Computed values

HSE06+D3(BJ) predicts that gallium-site cadmium (site 2 of 3) in In5Ga3Se7S (P1) (site fraction 1/6) (remark: doubtful) has a net spin moment of the cell of 0.500 μB and a largest spin moment on one atom of 0.069 μB.
r2SCAN+rVV10 gives copper-site chromium in chalcopyrite CuAlS2 (site fraction 1/10) a net spin moment of the cell of 5 μB and a largest spin moment on one atom of 3.883 μB.
PBEsol gives a neutral N vacancy (site 8 of 8) in In2GaAl5N8 (Cm) (32-atom cell) (remark: doubtful: the moment doesn't fit the electron count, so bands are partly filled on this k-mesh) a net spin moment of the cell of 0.555 μB and a largest spin moment on one atom of 0.044 μB.
HLE17 gives a neutral In vacancy (next to 1 As and 3 P) in In5P4As (I-4) (30-atom cell) (remark: doubtful) a net spin moment of the cell of 0.998 μB.
HSE06 predicts that lutetium-site cadmium in LuBi2O4I (P4/mmm) (site fraction 1/4) (remark: doubtful) has a net spin moment of the cell of 0.000 μB and a largest spin moment on one atom of 0.000 μB.
r²SCAN gives oxygen-site nitrogen (site 15 of 15) in Al10Ge2O19 (Cmc21) (site fraction 1/38) a net spin moment of the cell of 1 μB and a largest spin moment on one atom of 0.633 μB.
TASK gives a neutral H interstitial in RbLiPdF6 (P312) (27-atom cell) a net spin moment of the cell of 1 μB and a largest spin moment on one atom of 0.715 μB.
LDA predicts that aluminum-site germanium (site 2 of 2) in Ga4Al2BP7 (R3m) (site fraction 1/6) (remark: doubtful) has a net spin moment of the cell of 0.401 μB and a largest spin moment on one atom of 0.057 μB.
PBEsol+U gives titanium-site tungsten in Mg2TiO4 (P4122) (site fraction 1/4) a net spin moment of the cell of 2 μB and a largest spin moment on one atom of 0.600 μB.
r2SCAN+rVV10 gives chromium-site manganese in Rb3CrO8 (I-42m) (site fraction 1/4) a net spin moment of the cell of 5 μB and a largest spin moment on one atom of 2.605 μB.
PBEsol predicts that a neutral iodine-site vacancy (site 1 of 3) in Na4LiI5 (R-3m) (supercell size: 30 atoms) has a net spin moment of the cell of 0.999 μB and a largest spin moment on one atom of 0.034 μB.
r2SCAN+D3(BJ)-ATM predicts that vanadium-site germanium in Cu3V2O8 (P-1) (site fraction 1/4) has a net spin moment of the cell of 5 μB and a largest spin moment on one atom of 0.688 μB.
r2SCAN+D3(BJ)-ATM gives a neutral yttrium-site vacancy (7-fold site) in Y3NbO7 (C2221) (supercell size: 44 atoms) a net spin moment of the cell of 3 μB and a largest spin moment on one atom of 0.818 μB.
LDA gives cadmium-site manganese (site 2 of 3) in Cd3HgS4 (Pm) (site fraction 1/12) a net spin moment of the cell of 5 μB and a largest spin moment on one atom of 4.611 μB.
PBEsol gives a neutral oxygen-site vacancy (site 2 of 3) in NaSr2RuO6 (P21/c) (supercell size: 40 atoms) a net spin moment of the cell of 6 μB and a largest spin moment on one atom of 0.826 μB.
GAM predicts that a neutral Sr vacancy (4-fold site) in Sr3Ta2O8 (R-3m) (52-atom cell) has a net spin moment of the cell of 2 μB.